formula, symmetry, case, method, remark, result
interstitial H in amorphous In-Ga-Zn-O with an In:Ga:Zn atomic ratio of 2:2:1, -, "Fermi energy at EC, chemical potential set by ½H2", DFT-r2SCAN, a learned potential made the glass; not checked against measurements, "standard deviation over sites of the formation energy (charge +1) 0.23 eV; standard deviation over sites of the formation energy (charge -1, counting only the hydride at -1) 0.40 eV"
gaseous CrF3, -, name: chromium trifluoride, PBE0-D3(BJ)//ωB97X-D3(BJ), not checked against measurements, vertical ionization energy 11.69 eV; adiabatic ionization energy 11.41 eV; vertical electron affinity 1.23 eV; adiabatic electron affinity 2.26 eV; anion vertical detachment energy 3.42 eV
tetragonal (P42/nmc) ZrO2 with Be on 6.25% of the cation sites and compensating vacancies on 3.12% of the O sites, -, "stress-free, one quasi-random Zr30Be2O62 cell", DFT-r2SCAN, not checked against measurements, shortest edge of the pseudocubic cell 5.080 Å; middle edge of the pseudocubic cell 5.087 Å; longest edge of the pseudocubic cell 5.191 Å
"atomic N adsorbed on fluorinated rutile SnO2(110), with 4.7 terminal F and 4.7 bridging F per nm²", -, coverage of 0.78 nm⁻², RPBE-D3//r²SCAN+rVV10, "not checked against measurements; depends on the slab's thickness; at best metastable, as a reacted form is lower in r2SCAN+rVV10", adsorption energy (negative if bound) -0.07 eV; adsorption energy (against half a free N2 molecule) 4.99 eV
P(ads) on Mo(110), -, -, RPBE//rev-vdW-DF2, the same calculation in rev-vdW-DF2 missed its lab check, formation energy (against PH3(g) and H2(g)) -2.07 eV
wurtzite-type GaN with indium substituted on 8.33% of the cation sites, -, "(0001) film, εxx = εyy = +3%, single SQS cell (Ga44In4N48)", DFT-PBEsol, not checked against measurements, electromechanical coupling kt² 4.0 %
"Ta–O bond-breaking reaction in the etching of Ta2O5 by aqueous HF2⁻ with NH4⁺, modeled by the TaO(OH)2-OTaO(OH)2 cluster", -, "3 additional explicit water molecules, 1 M preassociated etchant, incoming ligand binds to the metal first", ωB97M-V/SMD//B3LYP-D4, "this method missed its lab check; no saddle was found, so a constrained structure stands in for it; includes the metal's uptake of water; the metal may hold too few waters; forms with a further bridge, which can be much lower, were left out", electronic energy of the fourth transition state relative to the separated reactants (Ta-O breaks) -175.4 kJ/mol
the gas-phase reaction Zn(vinyl)Cl → ZnHCl + C2H2, -, -, PBE0-D3(BJ), not checked against measurements, activation enthalpy at 298 K (one step) 258.4 kJ/mol; activation entropy at 298 K and 1 bar (one step) 0 J/(mol K)
the reaction cyclo[C(CHCH2)CHCHCHCH]* → cyclo[C(CCH2)CHCHCHCH]* + H* on Ru/Si-terminated CsCl-type RuSi(110), -, -, rev-vdW-DF2, not checked against measurements, reaction energy (each species adsorbed separately) 0.42 eV
interstitial H near the orthorhombic Hf0.5Zr0.5O2(100)/amorphous SiO2 interface, -, "4.1 Å into the orthorhombic Hf0.5Zr0.5O2 from interface 2, bonded to 1 O at charge +1, bonded to 1 Hf + 2 Zr at charge -1, Fermi level at the VBM of orthorhombic Hf0.5Zr0.5O2, against H2 molecules", HISS, one site in one model; its depth differs with its charge; not checked against measurements, formation energy (charge +1) -3.91 eV
OH(ads) on the mixed Si–Ti termination of C54-TiSi2(131) (unit cell edges a < b < c), -, -, optB88-vdW//rev-vdW-DF2, the same calculation in rev-vdW-DF2 missed its lab check, formation energy (against H2O(g) and H2(g)) -1.61 eV
HF-assisted hydrolysis of the Si–O bond in Si(CH3)(OH)2-OSiH3 (a low-k organosilicate cluster model) in aqueous solution, -, "3 extra explicit H2O, [etchant] = 1 M, direct route, no adduct", ωB97M-V/SMD//B3LYP-D4, this method missed its lab check; the change with temperature is unreliable, "Gibbs energy barrier at 80 °C (largest rise from the reactants or any minimum reached first) 108.6 kJ/mol; log10 of the Eyring rate per bond in s⁻¹ (80 °C, 1 mol/L of etchant) -3.2"
ZnO (space group P6_3mc) doped with 8.8×10²⁰ cm⁻³ of Ge replacing 2.08% of the Zn atoms, -, "periodic charge-neutral doping, pristine r2SCAN lattice constants, SOC not included", LAK on r²SCAN geometries, not checked against measurements; the Fermi level is uncertain, Fermi level above the conduction band edge 1.437 eV
wurtzite BeO, P6_3mc, "vacancy on O's site, neutral defect, directionally averaged", r²SCAN + T-matrix and Boltzmann transport, this method missed its lab check; a lower structure may have been missed; this charge state may not be the stable one, lattice thermal conductivity at 300 K (1e17 defects/cm³) 353 W/(m K); lattice thermal conductivity at 300 K (1e18 defects/cm³) 351 W/(m K); lattice thermal conductivity at 300 K (1e19 defects/cm³) 330 W/(m K); lattice thermal conductivity at 300 K (1e20 defects/cm³) 226 W/(m K); lattice thermal conductivity at 300 K (1e21 defects/cm³) 96.8 W/(m K)
reaction Al(CH3)F2* → AlF2* + CH3* on Al-terminated γ-TiAl(110), -, -, r²SCAN+rVV10//rev-vdW-DF2, "the same calculation in rev-vdW-DF2 missed its lab check; only an estimate, as no saddle converged; the slab's lower magnetic state isn't used", activation barrier from the adsorbed reactant 0.88 eV; energy of the transition state relative to the gas-phase reactant -1.30 eV
amorphous Si2N2O, -, "reaction Si-N + H2 → Si-H + H-N of one molecule with one Si-N bond, at one 1.69 Å bond picked as typical, with the attacked Si bonded to 1 O and 3 N, and the leaving N to 3 Si at angles of 90° and 156° to the bond", r²SCAN+rVV10, this method missed its lab check on reaction energies; a learned potential made the glass; the attacked bond doesn't fully break, "free energy of reaction (each gas at 1 bar, 25 °C) 2.72 eV; free energy of reaction (each gas at 1 bar, 400 °C) 3.22 eV; free energy of reaction (each gas at 1 bar, 900 °C) 3.90 eV"